Calculated properties

Task: estimate the r²SCAN+rVV10 result for a free-standing wurtzite (P6_3mc) AlN(10-10) slab with 6 cation layers (2 by 1 cell, each surface having taken up 2 HCl for every 31 Å²) (remark: not checked against measurements).
Answer: surface stress component parallel to the 6.20 Å lattice vector (positive = tensile) -2.88 N/m, surface stress perpendicular to the 6.20 Å cell edge (tensile positive) -1.67 N/m and magnitude of the shear component of the surface stress along the 6.20 Å axis 0.00 N/m